r2SCAN on r2SCAN+rVV10 geometries predicts that a C atom (in C6H18HfN3; bonded to 3 H and C; one of 2 alike) of the adsorbed product of the step O-Hf(NEtMe)3* + NH3 → O-Hf(NH2)(NEtMe)2* + HNEtMe (earlier: Hf(NEtMe)4 binds at O-H and loses NEtMe as HNEtMe) on α-cristobalite SiO2(101) with 4.9 single silanols per nm² (coverage 0.61 per nm²) (remark: the product may have lower forms) has an initial-state Bader charge of C (no core hole) of 0.07 e, a q$_{Bader}$(C) with the core hole (hole charge included) of -1.07 e, a screening electrons gained by the adsorbate with the core hole (Bader count, which overstates charge transfer) of 0.05 and a highest minus lowest initial-state C 1s core-level shift (CLS) among like atoms of 0.22 eV.